{"formula": "CaLaAg", "sg": "I4mm", "xc": "r2SCAN", "cohesive energy [eV/atom]": 3.11, "states at Fermi level [per eV per atom]": 0.78, "unenhanced Sommerfeld coefficient [mJ/(mol K²)]": 5.55, "density [g/cm³]": 5.02}
{"formula": "SrLaZn intermetallic", "sg": "I4mm", "xc": "r2SCAN", "cohesive energy [eV/atom]": 2.55, "states at Fermi level [per eV per atom]": 0.73, "unenhanced Sommerfeld coefficient [mJ/(mol K²)]": 5.13, "density [g/cm³]": 4.71}
{"formula": "barium nitride (Ba2N)", "sg": "C2/m", "xc": "r²SCAN+rVV10", "cohesive energy [eV/atom]": 3.73, "states at Fermi level [per eV per atom]": 0.23, "unenhanced Sommerfeld coefficient [mJ/(mol K²)]": 1.59, "density [g/cm³]": 4.67}
{"formula": "Ba3Sr2Pt intermetallic", "sg": "Immm", "xc": "r2SCAN", "cohesive energy [eV/atom]": 2.93, "states at Fermi level [per eV per atom]": 0.71, "unenhanced Sommerfeld coefficient [mJ/(mol K²)]": 10.02, "density [g/cm³]": 4.05}